Calculated properties

rutile-structured TiO2 with 2 aluminum substituted for titanium and 1 missing oxygen atom per 12 formula units, stress-free Pm cell, most stable ordering found, in the frame of the ideal rutile cell with a ≤ b by PBEsol on r2SCAN+rVV10 geometries (remark: not checked against measurements) => mean Born effective charge Z*aa of Ti 5.56 e, mean Born charge of titanium in the b direction 5.56 e, ⟨Z*cc⟩ of Ti 7.06 e, mean Born effective charge Z*aa of Al 3.63 e, mean Born charge of aluminum in the b direction 3.63 e, ⟨Z*cc⟩ of Al 3.24 e
anatase TiO2 with 1 Mg for Ti and 1 O vacancy in 8 formula units, lowest arrangement found, stress-free, space group Cm, the ideal anatase cell's axes a ≤ b by PBEsol on r2SCAN+rVV10 geometries (remark: not checked against measurements; the anatase cell is probably only metastable) => mean Born effective charge Z*aa of Ti 6.23 e, mean Born charge of titanium in the b direction 5.36 e, ⟨Z*cc⟩ of Ti 5.50 e, mean Born effective charge Z*aa of Mg 2.32 e, mean Born charge of magnesium in the b direction 1.82 e, ⟨Z*cc⟩ of Mg 2.55 e
a (001) superlattice of perovskite SrTiO3 and BaTiO3, 1 and 3 cation planes in turn, stress-free, space group Cm, pseudocubic axes a ≤ b by PBEsol on r2SCAN+rVV10 geometries (remark: not checked against measurements) => mean Born effective charge Z*aa of Ti 6.45 e, mean Born charge of titanium in the b direction 6.45 e, ⟨Z*cc⟩ of Ti 6.37 e, mean Born effective charge Z*aa of O -3.06 e, mean Born charge of oxygen in the b direction -3.06 e, ⟨Z*cc⟩ of O -3.04 e
superlattice built from repeated rutile TiO2/GeO2 (100) bilayers, 1 and 1 cation planes in turn, stress-free, space group Cmmm, the ideal rutile cell's axes by PBEsol on r2SCAN+rVV10 geometries (remark: not checked against measurements) => mean Born effective charge Z*aa of Ti 4.86 e, mean Born charge of titanium in the b direction 4.86 e, ⟨Z*cc⟩ of Ti 7.57 e, mean Born effective charge Z*aa of Ge 5.14 e, mean Born charge of germanium in the b direction 5.14 e, ⟨Z*cc⟩ of Ge 4.45 e
(001) TiO2/ZrO2 SL (anatase), 3 and 1 cation planes in turn, stress-free, space group C2, the ideal anatase cell's axes a ≤ b by PBEsol on r2SCAN+rVV10 geometries (remark: not checked against measurements; its symmetry isn't settled) => mean Born effective charge Z*aa of Ti 6.40 e, mean Born charge of titanium in the b direction 6.40 e, ⟨Z*cc⟩ of Ti 5.34 e, mean Born effective charge Z*aa of Zr 5.32 e, mean Born charge of zirconium in the b direction 5.32 e, ⟨Z*cc⟩ of Zr 5.86 e
Zr-substituted perovskite SrTiO3 (1 Zr on Ti sites per 4 formula units), biaxially strained (001) film, ε = +2%, space group P1, pseudo-cubic frame with a ≤ b by PBEsol on r2SCAN+rVV10 geometries (remark: not checked against measurements; for one orientation of the dopants) => mean Born effective charge Z*aa of Ti 5.90 e, mean Born charge of titanium in the b direction 5.90 e, ⟨Z*cc⟩ of Ti 6.58 e, mean Born effective charge Z*aa of O -2.86 e, mean Born charge of oxygen in the b direction -2.86 e, ⟨Z*cc⟩ of O -3.02 e
Zr-doped rutile TiO2 (1 Zr replacing Ti in 8 formula units), coherent (110) epitaxy on RuO2, film space group P1, axes as in ideal rutile, chosen so that a ≤ b by PBEsol on r2SCAN+rVV10 geometries (remark: not checked against measurements; functionals give different space groups; for one orientation of the dopants) => mean Born effective charge Z*aa of Ti 6.33 e, mean Born charge of titanium in the b direction 6.32 e, ⟨Z*cc⟩ of Ti 7.30 e, mean Born effective charge Z*aa of Zr 6.03 e, mean Born charge of zirconium in the b direction 6.04 e, ⟨Z*cc⟩ of Zr 6.88 e
rutile TiO2 codoped with 1 La_Ti and 1 Ta_Ti per 8 f.u., energetically most favorable arrangement found, stress-free (P1), referred to the ideal rutile cell with a ≤ b by PBEsol on r2SCAN+rVV10 geometries (remark: not checked against measurements; the rutile cell is partly reconstructed) => mean Born effective charge Z*aa of Ti 4.87 e, mean Born charge of titanium in the b direction 4.94 e, ⟨Z*cc⟩ of Ti 6.34 e, mean Born effective charge Z*aa of La 4.18 e, mean Born charge of lanthanum in the b direction 4.30 e, ⟨Z*cc⟩ of La 5.48 e
SrTiO3-based perovskite alloy with 1 Mg on the Ti sublattice and 2 La on the Sr sublattice per 8 formula units, lowest-energy configuration found, zero stress, space group P1, pseudocubic axes with a ≤ b ≤ c by PBEsol on r2SCAN+rVV10 geometries (remark: not checked against measurements) => mean Born effective charge Z*aa of Ti 6.59 e, mean Born charge of titanium in the b direction 6.53 e, ⟨Z*cc⟩ of Ti 6.55 e, mean Born effective charge Z*aa of Mg 2.57 e, mean Born charge of magnesium in the b direction 2.59 e, ⟨Z*cc⟩ of Mg 2.60 e
anatase-type TiO2 doped with 1 Ti-site Bi and 1 O-site F per 8 formula units, energetically most favorable arrangement found, no external stress, Cm space group, axes of the anatase parent cell with a ≤ b by PBEsol on r2SCAN+rVV10 geometries (remark: not checked against measurements; functionals give different space groups) => mean Born effective charge Z*aa of Ti 6.05 e, mean Born charge of titanium in the b direction 6.49 e, ⟨Z*cc⟩ of Ti 5.65 e, mean Born effective charge Z*aa of Bi 4.01 e, mean Born charge of bismuth in the b direction 4.89 e, ⟨Z*cc⟩ of Bi 5.13 e
rutile-structured TiO2 with 2 yttrium substituted for titanium and 1 missing oxygen atom per 8 formula units, (101) film strained to lattice-match SnO2, minimum-energy configuration among those sampled, P1 space group, ideal rutile coordinate system by PBEsol on r2SCAN+rVV10 geometries (remark: not checked against measurements) => mean Born effective charge Z*aa of Ti 5.16 e, mean Born charge of titanium in the b direction 5.14 e, ⟨Z*cc⟩ of Ti 5.91 e, mean Born effective charge Z*aa of Y 4.05 e, mean Born charge of yttrium in the b direction 4.04 e, ⟨Z*cc⟩ of Y 4.74 e
rutile phase of TiO2, (110) film at -2% biaxial strain, space group Imma, the ideal rutile cell's axes a ≤ b by PBEsol on r2SCAN+rVV10 geometries (remark: not checked against measurements) => mean Born effective charge Z*aa of Ti 6.08 e, mean Born charge of titanium in the b direction 6.08 e, ⟨Z*cc⟩ of Ti 7.45 e, mean Born effective charge Z*aa of O -3.04 e, mean Born charge of oxygen in the b direction -3.04 e, ⟨Z*cc⟩ of O -3.73 e